DFT results

Crystal, Space group, Method, Formation energy [eV/atom]
monoclinic Zr2Ta3Ge4, P21/c, r2SCAN+rVV10, -0.70